Simulation summary

Q: What does LDA (VWN) give for Ti3W2Zn (Cmmm)?
A: The calculated VBM–CBM gap is 0.0 eV.

Q: What does r²SCAN+rVV10 give for CrMo2O6V (R3, #146) (2 GPa)?
A: The atomic volume is 10 Å3/atom.

Q: What does r²SCAN give for PtTi2 (I4/mmm, #139)?
A: The electron-phonon resistivity at 300 K is 19 μΩ-cm.

Q: What does LAK give for MoTa2W (P4/mmm, #123)?
A: The atomic volume is 17 Å3/atom.

Q: What does r²SCAN give for TiGaSi (Cmcm) (+0.8% uniaxial strain along [010])?
A: The distance from silicon to the furthest atom in its first coordination sphere is 3.191 Å and the mean lateral strain ε_lat is -0.152 %.

Task: estimate the rVV10 result for PtS4Se2Te2Zr3 (P1, #1) (remark: doubtful: the gap is so narrow that the bands may be inverted).
Answer: direction-averaged hole mass mh (harmonic mean) 0.406 m0

Q: What does PET-MAD-S 1.6 (machine-learned potential) give for Cu3Ru (I4/mmm, #139)?
A: The K0 is 179 GPa.

Task: estimate the SOGGA result for AsTiV (P4/nmm, #129).
Answer: density of states N(E) averaged over approximately EF ± 0.2 eV 0.626 states/eV per atom

Task: estimate the mBEEF result for AuMg2N (R3m, #160).
Answer: formation energy -0.7 eV/atom

Task: estimate the GGA-PBEsol result for Mn2Sn (I4/mmm, #139) (remark: without LO-TO splitting).
Answer: highest optical phonon frequency at Γ 244 cm-1

Q: What does optPBE-vdW give for H4K4SSe2Te (Cm, #8)?
A: The direction-averaged hole mass mh (harmonic mean) is 0.919 m0.

Q: What does LDA give for Rb4PbP2 (R-3m)?
A: The elastic constant C33 is 16.10 GPa, the elastic constant C44 is 5.30 GPa, the Voigt-Reuss-Hill Poisson ratio ν_VRH is 0.333, the polycrystalline longitudinal sound velocity is 2.515 km/s, the transverse sound velocity vt of the polycrystalline aggregate is 1.260 km/s and the θD^el is 123.8 K.

Q: What does r²SCAN give for MoPt (Pmma, #51) (+1% uniaxial deformation along [001])?
A: The atomic volume is 15 Å3/atom.

Q: What does optB88-vdW+U give for CdS4SeZn4 (R3m, #160)?
A: The average electron effective mass is 0.15 m0.

Q: What does GGA-PBEsol give for C3Ga4 (R-3m, #166) (biaxially strained by +0.8% in the (0001) plane) (remark: without LO-TO splitting)?
A: The highest optical phonon frequency at Γ is 675 cm-1.

Task: estimate the GGA-PBEsol result for GaLiSSe (I212121, #24).
Answer: minimum optical phonon frequency ω_min at the Γ point (imaginary modes negative) 83.06 cm-1